Calculated properties

ScTi4S8 (R-3m) by r2SCAN, harmonic → frequency of the lowest-lying optic mode at the Brillouin-zone centre (r²SCAN, imaginary taken as negative) 123 cm^-1, highest Γ-point phonon frequency without LO-TO splitting (r2SCAN) 402 cm^-1, ω_min at cell-doubling q-points (r2SCAN, negative if imaginary) -52 cm^-1, softest unstable phonon frequency calculated with the r2SCAN functional (negative, or 0 if there is none) -52 cm^-1, phonon cutoff frequency from r2SCAN 418 cm^-1
Ca5ZnO6 (C2/m), element: Zn by r2SCAN, harmonic → frequency of the lowest-lying optic mode at the Brillouin-zone centre (r²SCAN, imaginary taken as negative) 46 cm^-1, highest Γ-point phonon frequency without LO-TO splitting (r2SCAN) 499 cm^-1, ω_min at cell-doubling q-points (r2SCAN, negative if imaginary) 30 cm^-1, softest unstable phonon frequency calculated with the r2SCAN functional (negative, or 0 if there is none) 0 cm^-1, phonon cutoff frequency from r2SCAN 575 cm^-1, ⟨ωph⟩ (r2SCAN) 285 cm^-1